Simulation summary

Q: What does HSE06 give for C on B's site next to S on N's site in BN (space group F-43m) (charge +1, spin 1/2, about C3v symmetry, nucleus: B with 4 N at 1.54 to 1.56 Å, 2.28 Å from the atom with the most spin, mean of 3 alike) (remark: in a test radical the isotropic part was over 25% off the all-electron value)?
A: The A(¹¹B) principal value (smallest in magnitude) is 7.79 MHz, the intermediate-magnitude principal value of A(¹¹B) is 9.12 MHz, the largest-magnitude principal value of A(¹¹B) is 11.5 MHz and the part of the ¹¹B hyperfine constant a_iso due to core-electron spin polarization is 0.14 MHz.